Calculations on MnNNb (I4$_1$md) with PET-OMat-S (machine-learned potential) (remark: doubtful: it relaxed to a cell whose proportions differ from the given one's by over 8%) yield a bulk modulus of 121 GPa.

Calculations on the $\mathrm{C_{N}}$ defect in willemite-II silicon nitride (1 of 16 replaced) with PBE (remark: doubtful: it includes the strain energy of another functional's geometry) yield a ΔE$_{sub}$ of 2.97 eV.